PbBi2Ta2O9 [Cmcm] by hybrid DFT (HSE06) -> calculated E_gap 3.15 eV
BaSmAuTe3 [Cmcm] by r2SCAN+rVV10 -> VB1–VB2 splitting 0.05 eV
Sc12Ni5Bi [Immm] by DFT (r2SCAN) -> mean Bader charge on scandium atoms 1.13 e, mean Bader charge on nickel atoms -2.28 e, mean Bader charge on bismuth atoms -2.11 e
CaAuF6 [P-1] by DFT (r2SCAN) -> maximum spin moment within an atomic sphere 0.37 μB
BaAuO2 [P63/mmc] by DFT (r2SCAN) -> ε_1 at 633 nm 4.7, Im(ε) at 633 nm 3.9
BaMg3Rh2 [P6/mmm] by DFT (r2SCAN) -> position of the reflectivity dip 620 nm, dip reflectance 42 %
La4Y3Mg [P4/mmm] by DFT (r2SCAN) -> average atomic basin volume of lanthanum from Bader analysis 36.3 Å^3, average atomic basin volume of yttrium from Bader analysis 35.0 Å^3, average atomic basin volume of magnesium from Bader analysis 29.7 Å^3
ferrous chloride [C2/m] by r2SCAN+U+rVV10 -> modulus of elasticity in shear 10.0 GPa, Young's modulus of elasticity 26.7 GPa, Poisson ratio (ν) 0.33, mass per unit volume 3.26 g/cm3, modulus of hydrostatic compression 22.2 GPa, universal anisotropy index (5G_V/G_R + K_V/K_R − 6) 4.6; vs experiment: FeCl2 (CdCl2 type, R-3m): density = 3.16 g/cm³ (artificial material); FeCl2 (R-3m): bulk modulus = 35.3 GPa